DFT results

formula  space group  functional  theoretical Eg [eV]
NaGe2H3O5  P1  DD-RSH-CAM  5.79